Simulation summary

## orthorhombic VRuNb2O8 (Immm)
optB88-vdW results
remark: doubtful
density of states within about 0.4 eV of the Fermi energy: 0.498 states/eV per atom
spin polarization P close to the Fermi level: 56.88 %
largest atomic spin magnetic moment: 1.170 μB

## orthorhombic ordered Hf0.75Ti0.25N (Pmm2)
DFT-LDA results
density of states within about 0.4 eV of the Fermi energy: 0.285 states/eV per atom

## monoclinic ordered In0.5Ga0.5Sb (Cm)
GGA-PBEsol results
density of states within about 0.4 eV of the Fermi energy: 0.387 states/eV per atom

## hexagonal TaMoS2Se2 (P-6m2)
DFT-LDA results
remark: doubtful
density of states within about 0.4 eV of the Fermi energy: 0.401 states/eV per atom

## trigonal AgCuAl3 (P3m1)
RPBE results
density of states within about 0.4 eV of the Fermi energy: 0.310 states/eV per atom

## orthorhombic ordered Zr0.5Ti0.5Li (Imma)
r²SCAN results
density of states within about 0.4 eV of the Fermi energy: 0.688 states/eV per atom

## rutile VO2 (P42/mnm), neutral V vacancy, 24-atom cell
DFT-LDA results
remark: doubtful
density of states within about 0.4 eV of the Fermi energy: 0.406 states/eV per atom

## ThCu2 (P6/mmm)
PBEsol+SOC results
density of states within about 0.4 eV of the Fermi energy: 0.761 states/eV per atom

## triclinic HfZr2Ti3N6 (P1), neutral nitrogen vacancy (V(N)) (next to 1 Hf, 3 Ti and 2 Zr), calculated in a cell of 36 atoms
optB88-vdW results
density of states within about 0.4 eV of the Fermi energy: 0.405 states/eV per atom

## GeIn2Te4, chlorine at the tellurium position (Cl(Te)) (6-fold site) in a sheet, doped with 6.25% chlorine
r²SCAN results
remark: doubtful: the average over energy may be far from the value at the Fermi level itself, and can even change the other way
density of states within about 0.4 eV of the Fermi energy: 0.213 states/eV per atom

## monoclinic Ti2NbTa2C5 (C2/m), neutral titanium vacancy (V(Ti)), calculated in a cell of 30 atoms
r²SCAN results
density of states within about 0.4 eV of the Fermi energy: 0.238 states/eV per atom

## cubic Mn3InC (Pm-3m)
GGA-PBEsol results
density of states within about 0.4 eV of the Fermi energy: 0.946 states/eV per atom
spin polarization P close to the Fermi level: -29.98 %
VRH shear modulus G: 122.0 GPa
Young's modulus (Voigt–Reuss–Hill average): 307.4 GPa
C11: 408.0 GPa
C12: 115.2 GPa

## trigonal GaAlNAs (P3m1), carbon at the nitrogen position (C(N)) (1-fold site), doped with 12.5% carbon
GGA-PBEsol results
density of states within about 0.4 eV of the Fermi energy: 0.108 states/eV per atom

## cubic YAu4Ag (F-43m)
GGA-PBEsol results
density of states within about 0.4 eV of the Fermi energy: 0.479 states/eV per atom

## monoclinic Al4N2SbP (Pm)
r²SCAN results
density of states within about 0.4 eV of the Fermi energy: 0.112 states/eV per atom

## trigonal TiSnSe4 (P-3m1)
DFT-LDA results
density of states within about 0.4 eV of the Fermi energy: 0.305 states/eV per atom

## tetragonal TaIrCo2 (P4/mmm)
r²SCAN results
density of states within about 0.4 eV of the Fermi energy: 0.691 states/eV per atom

## orthorhombic VWO5 (Pmma)
GGA-PBE results
density of states within about 0.4 eV of the Fermi energy: 0.331 states/eV per atom

## D019 ZrNi3 (P6_3/mmc), neutral nickel vacancy (V(Ni)), calculated in a cell of 24 atoms
GGA-PBEsol results
density of states within about 0.4 eV of the Fermi energy: 0.396 states/eV per atom

## Sc4IrCuZn2 (R-3m), Ca substituting for Sc (next to 1 Cu, 3 Ir and 4 Zn), 1 in 16
GGA-PBEsol results
remark: doubtful: the average over energy may be far from the value at the Fermi level itself, and can even change the other way
density of states within about 0.4 eV of the Fermi energy: 0.653 states/eV per atom

## orthorhombic TiNbSi4 (Amm2)
r²SCAN results
density of states within about 0.4 eV of the Fermi energy: 0.371 states/eV per atom

## trigonal NbW2C2N (P3m1), phosphorus at the nitrogen position (P(N)), 1-in-4 replacement
BLYP results
density of states within about 0.4 eV of the Fermi energy: 0.200 states/eV per atom

## 1T-palladium ditelluride
GGA-PBEsol results
density of states within about 0.4 eV of the Fermi energy: 0.436 states/eV per atom

## tetragonal YCo2B2 (I4/mmm), manganese at the cobalt position (Mn(Co)), 1-in-10 replacement
r²SCAN results
density of states within about 0.4 eV of the Fermi energy: 0.402 states/eV per atom